DFT results

1. cerium palladium arsenide CePdAs (space group P6$_{3}$/mmc): WC near-Fermi-level density of states (DOS, window half-width ≈ 0.2 eV) 2.130 states/eV per atom, spin polarisation of the electronic states near the Fermi level 89.90 %, maximum local spin moment 0.796 Bohr magnetons
2. intermetallic Li$_{6}$NiPb$_{2}$ (space group P-62m): DFT (PBE) (remark: doubtful) near-Fermi-level density of states (DOS, window half-width ≈ 0.2 eV) 0.262 states/eV per atom
3. hafnium tungsten sulfide HfWS$_{5}$ (space group I4mm), at 3 gigapascals: WC near-Fermi-level density of states (DOS, window half-width ≈ 0.2 eV) 0.452 states/eV per atom
4. Co2GaAl (space group P4/mmm), +2% biaxial strain in the (110) plane: AM05 near-Fermi-level density of states (DOS, window half-width ≈ 0.2 eV) 0.540 states/eV per atom, mean Fermi speed 2.603 10⁵ m/s, elastic strain energy 10.94 meV/atom, direction-averaged in-plane stress σ$_{ip}$ (positive for tension) 7.240 GPa